Calculated properties

Task: estimate the PET-OMAD-S (machine-learned potential) result for tetragonal AlTiC₂ (P4/mmm).
Answer: bulk modulus 255 GPa

Q: What does MACE-MPA-0 (machine-learned potential) give for orthorhombic MgGe₂O₄ (Imma)?
A: The bulk modulus is 104 GPa.

Q: What does GGA-PBEsol give for cubic Sb (Pm3̄m)?
A: The bulk modulus is 65 GPa.
When Sb (R-3m) is measured, the bulk modulus is 38.3 GPa (298 K).

Q: What does PET-OMAD-S (machine-learned potential) give for MgAl4GeN6 (Cm)?
A: The bulk modulus is 178 GPa.

Task: estimate the MACE-MPA-0 (machine-learned potential) result for tetragonal Zn₄P₂S (P4/mmm).
Answer: bulk modulus 66 GPa

Task: estimate the LDA result for cubic Cu₂Se.
Answer: bulk modulus 110 GPa

Task: estimate the SevenNet-0 (machine-learned potential) result for tetragonal ZrNbSi₂O₈ (I4̄m2).
Answer: bulk modulus 188 GPa

Task: estimate the PET-OMat-S (machine-learned potential) result for monoclinic CrTaV₂C₄ (C2/m).
Answer: bulk modulus 251 GPa